First-principles data

According to a mean-field microkinetic model on rev-vdW-DF2 (worse than guessing on published processes), two-step thermal ALD of Ru on Ru(101̄5), with a ruthenocene dose followed by an O₃ dose (doses: 10 Pa for 2 s then 100 Pa for 10 s, with 5 s purges) (remark: this model missed its lab check; every site acts as a step edge in the model; the precursor already loosens a ligand as it lands; the model has no sink for the precursor's carbon, so any that stays limits growth; saturation is unsure, as dense layers rebuild the surface; rests on which adsorbates are assumed to crowd each other; the precursor may go on decomposing, so the real window may end far lower; the film may be impure) has a lower limit of the ALD temperature window (scanned from 50 to 400 °C) of 175 °C.